DFT results

tetragonal V2AuCuAg4Te8 (space group No. 119); rSCAN (remark: doubtful: it includes the strain energy of another functional's geometry); ΔHf -0.2 eV per atom
orthorhombic CsB2TaO6 (space group No. 31), gallium atom occupying a boron lattice site, 12.5% Ga; HSE; calculated widest band gap in the vicinity of the Fermi level 5.532 eV; calculated highest occupied to lowest unoccupied eigenvalue gap 5.532 eV
cubic caesium hexachlororuthenate(IV) (space group No. 225); GGA-PBEsol; magnetization M 0.2 μB/atom
Sr2AuN (space group P21/m), (010) surface, 7.8 Å film; GGA-PBEsol; conduction band minimum below the vacuum level 2.8 eV